Computed values

crystal; space group; case; functional; result
TaOBr₂; Pmmn; temperature: 300; r²SCAN+rVV10; "vdW-corrected r2SCAN phonon thermal conductivity κph in the direction of best heat conduction at 300 K 12.7 W m-1 K-1; average LTC at 300 K excluding isotope scattering, from r2SCAN Boltzmann transport calculations 8.10 W m-1 K-1; four-phonon scattering fraction for heat-carrying modes at 300 K from the Boltzmann transport equation with r2SCAN 12 %; phonon mean free path at 50% cumulative lattice thermal conductivity at 300 K (BTE, r2SCAN) 22.9 nm; lattice thermal conductivity along the a axis at 300 K from the Boltzmann transport equation with r2SCAN 0.64 W m-1 K-1; b-axis lattice thermal conductivity at 300 K from the Boltzmann transport equation with r2SCAN 12.73 W m-1 K-1"
NbOI₂; C2; temperature: 300; r²SCAN+D4; "vdW-corrected r2SCAN phonon thermal conductivity κph in the direction of best heat conduction at 300 K 18.7 W m-1 K-1; lattice thermal conductivity along the least conductive direction at 300 K (BTE, r2SCAN) 0.58 W m-1 K-1; average LTC at 300 K excluding isotope scattering, from r2SCAN Boltzmann transport calculations 10.05 W m-1 K-1; mean fractional phonon linewidth ⟨Γ/ω⟩ at T = 300 K from vdW-corrected r²SCAN 1.3 %; proportion of κL due to wave-like phonon tunnelling at 300 K (Boltzmann equation, r2SCAN) 1 %; four-phonon scattering fraction for heat-carrying modes at 300 K from the Boltzmann transport equation with r2SCAN 11 %"
αII-VO(PO₄); -; temperature: 300; r²SCAN+rVV10; "vdW-corrected r2SCAN phonon thermal conductivity κph in the direction of best heat conduction at 300 K 13.5 W m-1 K-1; lattice thermal conductivity along the least conductive direction at 300 K (BTE, r2SCAN) 2.77 W m-1 K-1; maximum-to-minimum directional phonon thermal conductivity ratio at 300 K from vdW-corrected r²SCAN 4.9; average LTC at 300 K excluding isotope scattering, from r2SCAN Boltzmann transport calculations 9.93 W m-1 K-1; mean fractional phonon linewidth ⟨Γ/ω⟩ at T = 300 K from vdW-corrected r²SCAN 1.4 %; proportion of κL due to wave-like phonon tunnelling at 300 K (Boltzmann equation, r2SCAN) 3 %"
PdSeS; P2₁2₁2₁; temperature: 300; r²SCAN+rVV10; "vdW-corrected r2SCAN phonon thermal conductivity κph in the direction of best heat conduction at 300 K 19.7 W m-1 K-1; maximum-to-minimum directional phonon thermal conductivity ratio at 300 K from vdW-corrected r²SCAN 9.4; average LTC at 300 K excluding isotope scattering, from r2SCAN Boltzmann transport calculations 13.30 W m-1 K-1; mean fractional phonon linewidth ⟨Γ/ω⟩ at T = 300 K from vdW-corrected r²SCAN 0.7 %; four-phonon scattering fraction for heat-carrying modes at 300 K from the Boltzmann transport equation with r2SCAN 10 %; phonon mean free path at 50% cumulative lattice thermal conductivity at 300 K (BTE, r2SCAN) 77.6 nm"
PbFCl-type DyOCl; -; temperature: 300; r²SCAN+rVV10; "vdW-corrected r2SCAN phonon thermal conductivity κph in the direction of best heat conduction at 300 K 8.7 W m-1 K-1; average LTC at 300 K excluding isotope scattering, from r2SCAN Boltzmann transport calculations 6.45 W m-1 K-1; four-phonon scattering fraction for heat-carrying modes at 300 K from the Boltzmann transport equation with r2SCAN 9 %; phonon mean free path at 50% cumulative lattice thermal conductivity at 300 K (BTE, r2SCAN) 12.0 nm"
Dy₂MgO₂Cl₄; P3̄m1; temperature: 300; r²SCAN+rVV10; "vdW-corrected r2SCAN phonon thermal conductivity κph in the direction of best heat conduction at 300 K 13.6 W m-1 K-1; average LTC at 300 K excluding isotope scattering, from r2SCAN Boltzmann transport calculations 9.47 W m-1 K-1; four-phonon scattering fraction for heat-carrying modes at 300 K from the Boltzmann transport equation with r2SCAN 6 %; phonon mean free path at 50% cumulative lattice thermal conductivity at 300 K (BTE, r2SCAN) 34.9 nm"
PdO₂; P3̄m1; temperature: 300; r²SCAN+rVV10; "vdW-corrected r2SCAN phonon thermal conductivity κph in the direction of best heat conduction at 300 K 316.5 W m-1 K-1; maximum-to-minimum directional phonon thermal conductivity ratio at 300 K from vdW-corrected r²SCAN 49.8; average LTC at 300 K excluding isotope scattering, from r2SCAN Boltzmann transport calculations 263.28 W m-1 K-1; mean fractional phonon linewidth ⟨Γ/ω⟩ at T = 300 K from vdW-corrected r²SCAN 0.2 %; four-phonon scattering fraction for heat-carrying modes at 300 K from the Boltzmann transport equation with r2SCAN 4 %; phonon mean free path at 50% cumulative lattice thermal conductivity at 300 K (BTE, r2SCAN) 217.9 nm"
SnSeS; P3̄m1; temperature: 300; r²SCAN+rVV10; "vdW-corrected r2SCAN phonon thermal conductivity κph in the direction of best heat conduction at 300 K 11.5 W m-1 K-1; average LTC at 300 K excluding isotope scattering, from r2SCAN Boltzmann transport calculations 8.10 W m-1 K-1; four-phonon scattering fraction for heat-carrying modes at 300 K from the Boltzmann transport equation with r2SCAN 4 %; phonon mean free path at 50% cumulative lattice thermal conductivity at 300 K (BTE, r2SCAN) 43.2 nm"